DFT results

We ran DFT (LDA) on a (010)-oriented surface of monoclinic Cu₂SiS₃ [Cc] (thickness t = 11.0 Å) (remark: doubtful: it includes the strain energy of another functional's geometry) and found that its surface energy is 0.72 J/m2.

When a (0001)-oriented surface of Ni₃Fe [P6₃/mmc] (thickness t = 8.0 Å) is calculated with DFT-PBEsol, the surface energy is 2.37 J/m2.